{"formula": "NbPt2Pd6", "sg": "C2/m", "case": "(001) face, 11.8 Å thick film", "xc": "HSE12s", "computed bandgap energy [eV]": 0.0}
{"formula": "NbNiAs", "sg": "Pnma", "case": "(001) face, 3.6 Å thick film", "xc": "SG4", "computed bandgap energy [eV]": 0.0}
{"formula": "W7Ag", "sg": "Cmmm", "case": "(010) face, 4.4 Å thick film", "xc": "r2SCAN+rVV10+SOC", "computed bandgap energy [eV]": 0.0}
{"formula": "CaZnPH", "sg": "Cmc2_1", "xc": "evGW0@r2SCAN", "computed bandgap energy [eV]": 2.0}
{"formula": "Sc3GeN", "sg": "P4/mbm", "xc": "optB88-vdW", "computed bandgap energy [eV]": 0.0}
{"formula": "Ti2Mn3Te4", "sg": "Cm", "xc": "DFT-PBEsol", "remark": "doubtful", "computed bandgap energy [eV]": 0.0}
{"formula": "Al2BPAs2", "sg": "P3m1", "case": "(11-20) face, 3.7 Å thick film", "xc": "HISS+SOC", "computed bandgap energy [eV]": 1.5}
{"formula": "ZrTa7Co2Ni2", "sg": "Cmm2", "xc": "DFT-r2SCAN", "computed bandgap energy [eV]": 0.0}